Simulation summary

At the r²SCAN+rVV10 level, C9H20N2O4 (P2_1) shows a hole effective mass along [100] of 5.7 m_0 and a m_h* along b of 9.7 m_0. At the r²SCAN+rVV10 level, CaSn3Cl8 (R-3m) shows a hole effective mass in the ab plane of 1.6 m_0 and a c-axis hole mass m_h,c of 3.1 m_0. At the r2SCAN meta-GGA level, kaliochalcite (KCu2H3S2O10) shows a m_h* along b of 5.3 m_0 and a m* of holes at 8° from the a-axis of 6.3 m_0. According to r²SCAN+rVV10, NdSmGeBr2 (P3m1) has a hole effective mass in the ab plane of 0.80 m_0 and a c-axis hole mass m_h,c of 13 m_0. At the r2SCAN meta-GGA level, Sr2Ca(BO3)2 (R-3m) shows a hole effective mass in the ab plane of 1.1 m_0 and a c-axis hole mass m_h,c of 12 m_0. According to r2SCAN meta-GGA, Cd2OS (I-42d) has a hole effective mass in the ab plane of 1.7 m_0 and a c-axis hole mass m_h,c of 0.61 m_0. At the r²SCAN+rVV10 level, Rb2Na2BaBi2 (R-3m) shows a hole effective mass in the ab plane of 0.78 m_0 and a c-axis hole mass m_h,c of 1.6 m_0. At the r2SCAN meta-GGA level, Sr4PbCeO8 (P2/m) shows an effective mass of holes at an angle of 2° to [10−1] of 3.6 m_0, an effective mass of holes at an angle of 26° to [101] of 9.8 m_0 and a m_h* along b of 11 m_0.